Simulation summary

compound  space group  system  measured  theory  calculated band gap [eV]
Tl2ZrSe3  P21/m  -  -  mBEEF  0.90
Cs2PtF4Cl2  I4/mmm  (100) face, film thickness 7.0 Å  -  HSE12  4.39
Cu8Sb  I4/mmm  (110) face, film thickness 11.0 Å  -  DFT-PBEsol  0.00
TiVO4  P21/m  (010) face, film thickness 3.7 Å  -  HISS  3.46
wurtzite AlAs  P63mc  (11-20) surface, 6.0 Å film  bulk AlAs (F-43m): band gap 2.16 eV (approximate)  HSE06@PBE  1.76
Zr4SiC2  Cmcm  -  -  hybrid DFT (HSE06)  0.00
Pb3Sn2SeTe4  I4/mmm  (100) face, film thickness 4.5 Å  -  HISS  1.69
Sc3Rh  Pnma  (110) face, film thickness 7.8 Å  bulk Sc3Rh (phase not stated): band gap 0 eV (a metal, no gap)  WC  0.00
PdRh4Pt3Ag4  Cm  -  -  DFT-PBEsol  0.00
Sc4Ru3Si  P4/mmm  (110) surface, 4.6 Å film  -  DFT (r2SCAN)  0.00
TaW2Mo4  Cm  (010) face, film thickness 7.9 Å  -  hybrid DFT (HSE06)  0.00
Cs2GaH4Cl  P4/mmm  -  -  DD-r2SCANH  2.88